DFT results

According to r²SCAN, the (102) surface of Ba3Sn2 in P43212 (ending in Ba over Ba and 2 Ba) has an outward shift δz of outer Ba atoms with respect to mid-slab of -0.09 Å.
According to r²SCAN, the (110) surface of cubic AlTi₃N₄ in No. 221 (terminated by half a plane of Ti₂N₂ over AlTiN₂) has a surface energy per unit area of 2.23 J/m².
At the r²SCAN level, a neutral missing magnesium atom (VMg) in monoclinic Ba₂Mg₃F₁₀ in No. 12 (under Mg-rich conditions, 4i site with fractional coordinates 0.32, 0, 0.98) shows an unrelaxed defect formation energy of 13.90 eV and a Δμ_tot of 2 μ_B.
At the r2SCAN+rVV10 level, a disordered solid solution of In₂Se₂.₇₇₈O₀.₂₂₂ in No. 169 shows an alloy mixing energy E_mix of 14.4 meV/atom, an alloy interaction parameter of 0.350 eV per shared site, a ρ_calc of 5.39 g cm⁻³ and a volume expansion relative to Vegard's rule of -0.2 %.